DFT results

| compound | symmetry | system | theory | remark | result |
|---|---|---|---|---|---|
| amorphous InGaZnO4 of low density (5.53 g/cm³) | - | O atom (bonded to 1 In and 2 Ga at 1.88 to 2.24 Å), defect-free, quenched sample 8 | r2SCAN with semicore states | such values missed their lab check; a learned potential made the glass | oxygen-17 quadrupolar coupling C_Q 3.19 MHz |
| baddeleyite-type HfO<sub>2</sub> | - | Ag<sub>i</sub>, ground-state configuration in each charge state | HSE | not checked against measurements | ε(+2/+3) − E<sub>v</sub> 1.09 eV; pressure coefficient of the energy separation from the VBM up to the (+3/+2) level -6 meV/GPa; pressure dependence of the (+3/+2) level depth below E<sub>C</sub>, d(E<sub>C</sub> − E<sub>T</sub>)/dP 7 meV/GPa |
| amorphous In-Ga oxide (In:Ga = 1:1) | - | O atom (bonded to 3 In and 1 Ga at 1.83 to 2.58 Å), defect-free, quenched sample 3 | LAK on r2SCAN geometries | such values missed their lab check; a learned potential made the glass | oxygen-17 quadrupolar coupling C_Q -3.06 MHz |
| gas-phase ion-pair formation e⁻ + Mo(MeCp)(CO)2 → Mo(CO)2⁺ + MeCp⁻ + e⁻ | - | - | ωB97M-V//ωB97X-D3(BJ) | not checked against measurements; far from the other functionals | 0 K thermochemical threshold energy 9.47 eV |
| gaseous CH2FCH2 | - | name: 2-fluoroethyl radical | PBE0-D3(BJ)//ωB97X-D3(BJ) | not checked against measurements | ionisation energy (vertical) 9.27 eV; adiabatic IE with rearrangement upon ionization 7.72 eV; EA (vertical) -0.05 eV; EA_ad (anion is a loosely bound fragment complex) 1.58 eV; anion VDE (anion is a weakly bound complex of fragments) 3.65 eV |
| α-cristobalite SiO2(101) with 4.9 Si-H per nm² | - | etch step (*O)3SiH + HF(g) → (*O)3SiF + H2(g) (HF replacing H), in-plane cell area of 1.63 nm² | r2SCAN+rVV10 | - | vacuum-aligned HOMO level of the starting slab -8.13 eV; lowest unoccupied level of the slab relative to the vacuum level before reaction -0.74 eV; dipole change Δμ per cell along the outward surface normal (TS minus starting surface) 0.11 e Å |
| amorphous In-Ga-Zn oxide (In:Ga:Zn = 3:1:2) | - | Zn atom (neighbours O at 1.87, 1.97, 1.98 and 2.01 Å; nearest metal Zn at 2.85 Å), defect-free, quenched sample 5 | LAK ΔSCF on r2SCAN geometries | not checked against measurements; a learned potential made the glass | Zn 2p binding energy relative to the average for zinc in the defect-free film 0.01 eV |
| gas-phase electron-impact dissociative ionization FeI(CO) + e⁻ → CO⁺ + FeI + 2e⁻ | - | - | ωB97M-V//ωB97X-D3(BJ) | not checked against measurements; a ground state's spin is unsure | 0 K thermochemical threshold energy 15.91 eV |
| Hf incorporated at one Si lattice site in the uppermost plane of the Si-terminated (111) facet of C54 TiSi<sub>2</sub> | - | Hf relaxes to an off-site position, axes chosen so that a < b < c | r2SCAN+rVV10 on rescaled rev-vdW-DF2 geometries | the same calculation in rev-vdW-DF2 missed its lab check on pure metals; the clean surface is partly reconstructed | ΔE<sub>sub</sub> (Hf from Hf(s), Si to Si(s)) 1.22 eV; ΔE<sub>seg</sub> (this site minus the equivalent site at 4.4 Å depth) 0.02 eV |
| wurtzite AlN with La on 8.33% of the cation sites, with the dopants filling whole columns along c | - | stress-free, Al44La4N48 cell, uniform polarization reversal through the layered hexagonal structure | DFT-LDA | not checked against measurements | switching barrier E<sub>b</sub> 263.1 meV per formula unit; energy difference between the reversed and initial states at fixed dopant positions 0.0 meV per formula unit; switched charge density along c divided by two (P<sub>s</sub>) 131.0 μC cm⁻² |
| Ba-Pd compound BaPd | Cmcm, orthorhombic | DFT-r2SCAN optimised structure, a<sub>0</sub> < c<sub>0</sub> < b<sub>0</sub> | r2SCAN + Boltzmann transport with a constant mean free path | this method missed its lab check; the mean Hall coefficient's sign depends on the scattering that is assumed; the bands' parts of the mean Hall coefficient nearly cancel, so unequal scattering could change even its sign; so anisotropic that a polycrystal's value can lie far from the mean | ordinary Hall coefficient R<sub>0</sub> at 295 K in a weak field parallel to a (negative for electron-like carriers) 18.0 ×10⁻¹⁰ m³/C; normal Hall coefficient at 295 K (low field along b, negative for n-type conduction) 83.9 ×10⁻¹⁰ m³/C; ordinary Hall resistivity per unit field ρ<sub>H</sub>/B at 295 K for weak B along c (negative for electron-like conduction) -51.5 ×10⁻¹⁰ m³/C; orientationally averaged weak-field ordinary Hall coefficient at 295 K 16.8 ×10⁻¹⁰ m³/C |
| gaseous SeI2 | - | - | PBE0-D3(BJ) | - | permanent electric dipole moment 0.10 D; highest occupied molecular orbital eigenvalue, ε<sub>HOMO</sub> -6.62 eV; computed ΔE<sub>HOMO</sub>-LUMO 3.31 eV; zero-point vibrational energy 3.5 kJ/mol; standard entropy S° at 298 K 331 J/(mol K); harmonic frequency of the mode with the highest IR intensity 254 cm^-1 |
| Cl at the fcc Rh Σ9 (114)[1-10] symmetric tilt GB | - | lowest-energy site, one solute atom per 1.23 nm² | r²SCAN | - | smallest Cl-Rh spacing around the Cl solute 2.37 Å; atoms-in-molecules (AIM) charge of the Cl solute atom -0.41 e; V<sub>Vor</sub>(Cl solute) 16.1 Å^3 |
| AlMe2Cl adsorbed on hydroxylated MgO(111), with 13.1 bridging OH per nm² | - | molecularly adsorbed at 1.09 per nm² | r2SCAN+rVV10 | - | E<sub>def</sub>,surf 0.79 eV; deformation energy of the adsorbate 0.85 eV; adsorbate-surface interaction energy E<sub>int</sub> at the adsorbed geometry -3.70 eV; nonlocal dispersion component of E<sub>ads</sub> -0.34 eV |
| reaction [PbCl<sub>2</sub>(H<sub>2</sub>O)] + H<sub>2</sub>O ⇌ [PbCl<sub>2</sub>(OH)(H<sub>2</sub>O)]⁻ + H⁺ in aqueous solution | - | - | PBE0-D3(BJ)/SMD//B3LYP-D4 with 12 explicit outer waters | the same calculation in ωB97M-V/SMD missed its lab check; the method's mean absolute error on like measurements is 2.2 log units | pKa value at 25 °C 7.5 |
| bixbyite In<sub>2</sub>O<sub>3</sub> | Ia-3, cubic | interstitial zinc (Zn<sub>i</sub>) diffusion, path: the lowest for long-range travel, charge +2 | HSE | not checked against measurements | diffusion energy barrier 0.45 eV; volume of migration, defined as +∂E<sub>m</sub>/∂p 5.6 Å^3; biaxial strain sensitivity of the activation energy for migration, (001) plane, tension positive, signed minimum over orientations -101 meV/%; dE_m/dε for in-plane biaxial strain, (001) plane (ε > 0 in tension, max. over orientations) -23 meV/%; smallest signed change in migration barrier per unit tensile strain over all orientations, uniaxial stress along [110] -82 meV/%; maximum strain derivative of the migration barrier over orientations, uniaxial stress along [110] (tensile strain positive) 51 meV/% |
| BN | F-43m, cubic | B<sub>i</sub>, charge +2, spin 1/2, about C3v symmetry, nucleus: N with 4 B at 1.57 Å, 2.26 Å from the atom with the most spin | HSE | this charge is never the stable one | a<sub>iso</sub>(¹⁴N) 17.0 MHz; dipolar hyperfine coupling T of ¹⁴N (A∥ = A<sub>iso</sub> + 2T) 0.48 MHz; C<sub>Q</sub>(¹⁴N) -0.31 MHz; quadrupolar asymmetry parameter η<sub>Q</sub> 0.00; spin-up minus spin-down electron count in the atom's Voronoi cell 0.013 electrons; spin-up minus spin-down s occupation in the atom's PAW sphere 0.005 electrons |
| free-standing (111) slab of polar orthorhombic (Pca21) ZrO<sub>2</sub> with 8 cation layers | - | polar axis: c, adsorbates: none | r2SCAN+rVV10 | the same calculation in HSE06 missed its lab check; the k-mesh can miss a band edge | depth of the bulk valence band maximum below the vacuum level of the positive polar face 6.14 eV; bulk-referenced ionization potential of the negatively polarized surface 8.70 eV |
| titanium nitride (TiN) | Fm-3m, cubic | sheared along [110] on (001), cell otherwise free to relax | r²SCAN | - | Cauchy shear stress τ under 21% shear deformation 33.3 GPa; Cauchy shear stress τ under 24.5% shear deformation 35.8 GPa; Cauchy shear stress τ under 28% shear deformation 36.4 GPa; Cauchy shear stress τ under 31.5% shear deformation 35.2 GPa |
| Mo(110), with half a layer of O in threefold hollows (2×1) | - | Ta atom (in C8H24N4Ta; bonded to 4 N, and to 2 O of the surface) of reacted Ta(NMe2)5 (split into C8H24N4Ta (on Mo and O) and C2H6N (on Mo)), coverage 0.89 per nm² | RPBE ΔSCF on r2SCAN+rVV10 geometries | its lab check passed, but had no case like this; its calibration, in a metal, may not carry over; other products may be lower; less sure for a transition metal in a compound | Ta 4f7/2 BE (vs. E<sub>F</sub>, one-point calibration to experiment) 24.93 eV |
| an O vacancy near the interface of Al2O3 on 4H-SiC(0001) | - | 0.8 Å into the amorphous Al2O3 from interface 1, the Si face, (0001), of 4H-SiC against Al2O3, at a site bonded to 1 Al + 1 Si | HISS | one site in one model; shallow levels aren't counted; includes a wider rearrangement of the stack; a lower structure may be missing | favoured charge state with the Fermi energy at the 4H-SiC VBM 2 e; defect charge state with the Fermi level at the conduction band edge of 4H-SiC 0.00 e |
| LaScO<sub>3</sub> perovskite | - | (111)-oriented single-domain P21/c film, misfit strain u<sub>m</sub> = +2%, pseudocubic axes ordered a ≤ b ≤ c, 0 K, fixed-strain boundary conditions | r2SCAN+rVV10 with PBEsol's Born charges and ε∞ | not checked against measurements | out-of-plane dielectric constant between fields of ±1 MV/cm 30.9; induced OOP polarization at a bias field of 1 MV/cm 2.64 μC cm⁻²; energy stored per unit volume at a through-thickness field of 1 MV/cm 1.32 J/cm³ |
| F on O's site in amorphous In-Ga-Zn oxide (In:Ga:Zn = 2:1:1) | - | mean over sites, Fermi level at the conduction band minimum, against ½F2 and ½O2 | HSE06 (relaxed in HSE06) | a learned potential made the glass; not checked against measurements; some sites trap no further electrons | formation energy in charge state +1 -0.82 eV |
| gas-phase reaction Si(iBu)4 → Si(iBu)3 + iBu | - | - | r2SCAN-D4//PBE0-D3(BJ) | - | ΔH<sub>diss</sub>(298 K) of the bond 329.9 kJ/mol |
| dissociation of adsorbed CH<sub>3</sub>C into CH<sub>2</sub>C* and H* on Si-terminated CoSi<sub>2</sub>(111) | - | - | RPBE//rev-vdW-DF2 | - | forward barrier E<sub>a</sub>,fwd, referenced to the adsorbed reactant 1.03 eV |
| As_2O≡Ga• near Al<sub>2</sub>O<sub>3</sub> on cation-terminated In<sub>0.5</sub>Ga<sub>0.5</sub>As(001) | - | 0.5 Å into the In0.5Ga0.5As from interface 2, the lower cation-terminated (001) face of In0.5Ga0.5As against Al2O3, total charge 0, reaction: Ga-H + H′2 → Ga-H′ + HH′ | r2SCAN+rVV10 + transition-state theory with a kT/h prefactor | one path at one site in one model; not checked against measurements | log10 of the ZPE-corrected reverse rate constant in s⁻¹ at 125 °C 4.5; log10 of the ZPE-corrected reverse rate constant in s⁻¹ at 400 °C 8.2 |
| reaction TeF<sub>5</sub>(g) + e⁻ → TeF<sub>4</sub>⁺(g) + F⁻(g) + e⁻ | - | - | PBE0-D3(BJ)//ωB97X-D3(BJ) | not checked against measurements | 0 K thermochemical threshold energy 10.54 eV |
| magnesium interstitial in amorphous Ru<sub>37</sub>Ta<sub>37</sub>N<sub>26</sub> | - | largest interstitial voids as initial sites, relaxed, arithmetic mean over sites | PBEsol on r2SCAN geometries | not checked against measurements; a learned potential made the glass | solution energy relative to bulk Mg 0.45 eV |
| bare Si(100), with buckled dimers (p(2×2)) | - | etch step (*Si)2(*SiI)SiI → the surface without it + SiI2(g) (SiI2 leaving, with its neighbour's I; once the site has reacted with 1 I2), 1.18 nm² cell | rev-vdW-DF2//r2SCAN+rVV10 | r2SCAN+rVV10 missed its lab check on desorption; for the first to leave a perfect terrace | net reaction energy after product desorption 5.03 eV; E<sub>des</sub> of the gaseous product 2.50 eV |
| adlayer of atomic N on Mo/N-terminated β-Mo2N(001) | - | A = 1.08 nm² | r2SCAN+rVV10//rev-vdW-DF2 | not checked against measurements | E<sub>form</sub> per adsorbate (mean, 0.9 nm⁻², N<sub>2</sub>(g) reference) -1.31 eV; E<sub>form</sub> per adsorbate (mean, 5.6 nm⁻², N<sub>2</sub>(g) reference) -1.52 eV; E<sub>form</sub> per adsorbate (mean, 11.1 nm⁻², N<sub>2</sub>(g) reference) -0.99 eV; E<sub>form</sub> per adsorbate (mean, 12.0 nm⁻², N<sub>2</sub>(g) reference) -0.87 eV; E<sub>form</sub> per adsorbate (mean, 13.0 nm⁻², N<sub>2</sub>(g) reference) -0.77 eV; E<sub>form</sub> per adsorbate (mean, 14.8 nm⁻², N<sub>2</sub>(g) reference) -0.58 eV |
| gaseous GeMe3(OPh)⁻ | - | doublet, anion of: trimethyl(phenoxy)germane | ωB97X-D3(BJ) | the ion is at best metastable | θ<sub>max</sub>(C–Ge–O) 165 degrees |
| •Si≡Si3 defect near the HfO<sub>2</sub>/Si(001) interface | - | 0.7 Å into the Si from interface 2, the lower (001) face of Si against HfO2, total charge 0, reaction: Si• + HCl → Si-Cl + H | r²SCAN | one path at one site in one model; the released atom ends up bonded, not free; the products have a lower arrangement; not checked against measurements | energy of the final state with respect to the neutral dangling bond plus free HCl -0.84 eV |